Simulation summary

CsGdCoO3 (Cmcm)
functional: r²SCAN+U
hole effective mass along the a axis: 1.4 m_0
mh* along c: 1.4 m_0

Ni₂BeSi₂ (P3̄m1)
functional: r²SCAN
ΔHf: -0.47 eV atom⁻¹

LiCrMo₂O₈ (P1̄)
functional: r²SCAN+U
minimum Mo–O interatomic distance: 1.71 Å
minimum Cr–O interatomic distance: 1.96 Å
minimum Li–O interatomic distance: 1.97 Å

HfMn5Al7 (Imm2)
functional: r²SCAN
ΔHf: -0.28 eV atom⁻¹

BiNi₂SnO₆ (R3)
functional: r²SCAN+U
average volume of bismuth atoms by Bader partitioning: 15.4 Å3
average volume of nickel atoms by Bader partitioning: 8.9 Å3
average volume of tin atoms by Bader partitioning: 10.6 Å3
average volume of oxygen atoms by Bader partitioning: 12.2 Å3

CuC₅N₂H₅I (P1̄)
functional: r²SCAN+rVV10
average volume of copper atoms by Bader partitioning: 14.3 Å3
average volume of carbon atoms by Bader partitioning: 9.1 Å3
average volume of nitrogen atoms by Bader partitioning: 14.5 Å3
average volume of hydrogen atoms by Bader partitioning: 6.2 Å3
average volume of iodine atoms by Bader partitioning: 41.4 Å3

GdHIF (R3̄m)
functional: r²SCAN+rVV10
in-plane (ab) hole effective mass: 1.1 m_0
mh* along c: 15 m_0

Ti2CrIn (P4/mmm)
functional: r²SCAN
volume: 16.5 Å^3/atom

BaMgIn (C2/m)
functional: r²SCAN
Mg NQCC (absolute value): 1.90 MHz
highest Mg NQR frequency: 0.509 MHz
indium electric field gradient (Vzz): 4.13 ×10²¹ V/m²
(Vxx − Vyy)/Vzz at the In site: 0.39
In NQCC (absolute value): 77.1 MHz
highest In NQR frequency: 12.7 MHz

PdGeSbO₆ (C2/c)
functional: r²SCAN
average volume of palladium atoms by Bader partitioning: 12.9 Å3
average volume of germanium atoms by Bader partitioning: 6.0 Å3
average volume of antimony atoms by Bader partitioning: 8.9 Å3
average volume of oxygen atoms by Bader partitioning: 11.7 Å3

Cs₃K₂YF₉ (P3̄m1)
functional: r²SCAN
magnetization M: 0.07 μB/atom

Pa₂AsN₂ (P3̄m1)
functional: r²SCAN
minimum Pa–N interatomic distance: 2.27 Å
minimum Pa–As interatomic distance: 2.99 Å